compound; symmetry; theory; remark; ΔEf [eV atom⁻¹]; experimental value
orthorhombic PtGeSe; #29; LDA; doubtful: it includes the strain energy of another functional's geometry; -0.6; -
ScHf2N2; Immm; rSCAN; doubtful: it includes the strain energy of another functional's geometry; -1.7; -
cubic W3Co; #223; SCAN; doubtful: it includes the strain energy of another functional's geometry; 0.2; -
tetragonal CsNaMgSe2; #119; vdW-DF3-opt2; -; -1.2; -
orthorhombic HfNbTi2C4; #65; r²SCAN; -; -1.0; -
cubic Ag3Pd; #221; PET-OMAD-S (machine-learned potential); -; 0.0; -
hexagonal Sr2Zn2Sb2O; #194; r²SCAN; -; -1.3; -
InAsO4; I-4; PBEsol; -; -1.4; InAsO4 (phase not stated): formation enthalpy = -233.8 kcal/mol (298 K)
GaAl7N4Sb4; R3m; HSE06; -; -0.5; -
rhombohedral V4SeS7; #160; HSE06+D3(BJ); -; -1.1; -
KCuGaBO4; I-4; RPA@r2SCAN; -; -1.8; -
orthorhombic WPt2; #63; PBEsol; -; -0.4; -